Calculated properties

Formula & Symmetry & Method & Heat of formation [eV per atom] \\
\hline
trigonal Hf₁₅Pb₆C₁₀ & P-3m1 & r²SCAN & -0.83 \\